* NiCl2(10-14) facet, reaction Ni* + Cl* + HCOOH(g) → Ni(HCOO)* + HCl(g) at a top Ni atom (originally bonded to 5 Cl), simulation cell with a 1.44 nm² cross-section parallel to the surface: RPBE//r²SCAN+rVV10 (remark: not checked against measurements) energy of reaction for ligand uptake 0.64 eV
* bare TiN(100), reaction Mo(MeCp)(CO)2(NO) → O* + C8H7MoNO2* (Mo(MeCp)(CO)2(NO) = dicarbonyl(methylcyclopentadienyl)(nitrosyl)molybdenum) at a full inhibitor layer of acetic acid (bound by AcOH → C2H3O2* + ½ H2; 5.6 per nm²), less one molecule per cell,, 1.78 nm² cell, gas at 10 Pa: transition-state theory on rev-vdW-DF2//r²SCAN+rVV10 (remark: not checked against measurements; with estimated vibrations) log10 of the probability of reaction per gas-surface collision at 250 °C -4.4
* exchange reaction SiF4(g) + AlH(CH3)2(g) → SiHF3(g) + Al(CH3)2F(g): transition-state theory with Eckart tunneling on PBE0-D3(BJ)//ωB97X-D3(BJ) (remark: not checked against measurements; overstated, as the saddle lies below the reactants) log₁₀ of the rate coefficient in cm³ molecule⁻¹ s⁻¹ at 100 °C in the high-pressure limit -12.3, log₁₀ of the rate coefficient in cm³ molecule⁻¹ s⁻¹ at 200 °C in the high-pressure limit -12.7, log₁₀ of the rate coefficient in cm³ molecule⁻¹ s⁻¹ at 300 °C in the high-pressure limit -13.0, log₁₀ of the rate coefficient in cm³ molecule⁻¹ s⁻¹ at 400 °C in the high-pressure limit -13.1
* elementary step CH3OH* + * → CH3O* + H* on tetragonal MoSi2(112) with Si termination: optB88-vdW//rev-vdW-DF2 (remark: not checked against measurements) energy change of the surface reaction, each species adsorbed on its own -1.42 eV
* S at the Σ13 (510)[001] symmetric tilt grain boundary in fcc Cu, areal solute density 1/0.98 nm⁻²: DFT-PBEsol (remark: only its sign in r2SCAN was checked against measurements) Δ(2γ_int) per solute atom in the Rice-Wang model, solute at its most stable site on either fracture surface (negative = embrittling) -1.58 eV
* amorphous Si2N2O surface terminated with 1.7 NH2, 3.4 OH and 3.4 NH groups per nm², reaction NH2* + aniline → NHPh* + NH3, cell footprint 1.18 nm²: HSE06-D3(BJ)//r²SCAN+rVV10 (remark: not checked against measurements; its edge-sharing tetrahedra may be unusually reactive; one patch of a glass that a learned potential made; the slab has a lower form) ΔE_r for forming the adsorbed products from the non-interacting reactants -0.69 eV, energy of the separated products relative to the separated reactants -0.28 eV, desorption energy E_des of the gas-phase product 0.40 eV
* amorphous HfO2 film surface with an areal OH density of 6.7/nm², reaction HfCl4 → HfCl3* + Cl* at a full inhibitor layer of HCOOH (bound by HCOOH + OH* → CHO2* + H2O; 6.7 per nm²), less one molecule per cell,, 1.19 nm² slab cell, gas phase at 10 Pa: transition-state theory on r²SCAN+rVV10 (remark: not checked against measurements; from a constrained structure, not a true saddle; one patch of a glass that a learned potential made; other bonds change too; with estimated vibrations) log10 of the rate constant of the reverse reaction in s⁻¹ at 250 °C 0.0
* Si (Fd-3m), recoil event initiated on the silicon sublattice, individual trajectory, 144-atom cell, T = 0 K, struck atom bound to 4 Si atoms and given 11.9 eV of kinetic energy, directed about 3° from [311] and 32° from the direction of a bonding partner, Si atom 2.0 Å forward along the recoil axis at a lateral offset of 1.2 Å: r²SCAN molecular dynamics primary knock-on atom (PKA) kinetic energy E_k at a simulation time of 3.76 fs 11.02 eV, primary knock-on atom (PKA) kinetic energy E_k at a simulation time of 5.05 fs 10.30 eV, primary knock-on atom (PKA) kinetic energy E_k at a simulation time of 7.79 fs 8.20 eV, primary knock-on atom (PKA) kinetic energy E_k at a simulation time of 10.92 fs 5.68 eV, primary knock-on atom (PKA) kinetic energy E_k at a simulation time of 16.87 fs 3.49 eV, primary knock-on atom (PKA) kinetic energy E_k at a simulation time of 25.93 fs 2.01 eV
* wurtzite AlN with Sc on 33.3% of the cation sites, with the dopants filling whole columns along c, stress-free, Al32Sc16N48 cell, single domain: DFT-r2SCAN piezoelectric tensor element e33 2.31 C/m2, piezoelectric tensor element e31 -0.71 C/m2, piezoelectric tensor element e15 -0.25 C/m2, substrate-clamped piezoelectric coefficient (e31,f) -2.01 C/m2
* amorphous Si3N4 film surface with NH2 and NH site densities of 4.3 and 4.3 nm⁻², respectively, reaction PhCOOH → C7H5O2* + H* (by O-H scission, opening one of the surface's Si-N bonds; PhCOOH = benzoic acid), cell footprint 1.16 nm²: r²SCAN+rVV10 (remark: not checked against measurements; its edge-sharing tetrahedra may be unusually reactive; one patch of a glass that a learned potential made; the slab has a lower form) ΔE_r for forming the adsorbed products from the non-interacting reactants -1.40 eV
* 1,3-dimethylimidazol-2-ylidene adsorbed on bare Mo(110), coverage 0.89 per nm², intact: vdW-DF2 (remark: the same calculation in r2SCAN+rVV10 missed its lab check) E_slab+ads − E_slab − E_ads,free -1.87 eV
* the gas-phase reaction Li(NEt2) → LiH + EtN=CHMe: ωB97M-V//PBE0-D3(BJ) (remark: not checked against measurements; the saddle lies below the separated products) one-step activation enthalpy at 298 K 84.5 kJ mol⁻¹, one-step activation free energy at 298 K and 1 bar 83 kJ mol⁻¹, one-step activation free energy at 500 K and 1 bar 81 kJ mol⁻¹, one-step activation free energy at 700 K and 1 bar 78 kJ mol⁻¹
* V_N in an amorphous-Al2O3 stack between TiN(001) electrodes, outermost electrode layer at interface 1, site coordinated by 1 Al + 5 Ti, 8.6×10¹³ cm⁻²: DFT-PBEsol (remark: one site in one model; not checked against measurements) ΔE_f at the gate-electrode Fermi level, N2 molecules as reference 3.41 eV
* V_O near the a-Al2O3/a-InGaZn4O7 interface, layer: amorphous InGaZn4O7, distance from interface 1: 6.4 Å, bonded atoms: 1 Ga + 1 In + 2 Zn: DFT-HSE06 (remark: one site in one model) net spin magnetic moment in charge state 0 0.00 Bohr magnetons, shortest distance between Zn atoms on opposite sides of the vacancy, charge state 0 3.06 Å
* RuAl(110) slab, initially bare, with O surface coverage of 1.0 atoms per square nanometre, removal of one surface atom as Ru(g), simulation cell with a 1.00 nm² cross-section parallel to the surface: rev-vdW-DF2//r²SCAN+rVV10 (remark: not checked against measurements; an upper bound; r2SCAN+rVV10's magnetism here may be an artefact) removal energy at the easiest site found, with any ligands taken from the surface 7.87 eV
* gas-phase ion-pair formation e⁻ + MoCpF → MoF⁺ + Cp⁻ + e⁻: B2GP-PLYP-D3(BJ)//ωB97X-D3(BJ) (remark: not checked against measurements) thermodynamic threshold energy at 0 K 10.34 eV